crystal, symmetry, case, theory, remark, result
hexagonal La2O3, P-3m1, Sc on La's site, HSE06, less sure for a partly filled d or f shell; r2SCAN misplaces the host's 4f levels; a charge may not be stable; the host's gap may be too narrow, transition level above valence band (0/-1) 4.90 eV; transition level below conduction band (0/-1) 0.37 eV; transition level above valence band (-1/-2) 4.96 eV; transition level below conduction band (-1/-2) 0.31 eV
2H-MoS₂, -, Al at the Mo position, DD-RSH-CAM, a lower state may be missing; this method missed its lab check, transition level above valence band (-1/-2) 0.89 eV; transition level below conduction band (-1/-2) 0.57 eV
an adatom of B on free-standing monolayer 2H-WSe2, -, -, rev-vdW-DF2, the same atoms are lower as another defect; such values missed their lab check, transition level above valence band (+1/0) 0.76 eV; transition level below conduction band (+1/0) 0.84 eV; transition level relative to the vacuum level (+1/0) -4.56 eV; transition level above valence band (0/-1) 1.49 eV; transition level below conduction band (0/-1) 0.11 eV; transition level relative to the vacuum level (0/-1) -3.83 eV
4H-SiC, P63mc, "O on C's site next to a vacancy of Si, in its lowest form at each charge", HSE06, not checked against measurements, transition level above valence band (0/-1) 2.00 eV; pressure coefficient of the transition level's height above the valence band (0/-1) 5 meV/GPa; pressure coefficient of the transition level's depth below the conduction band (0/-1) -2 meV/GPa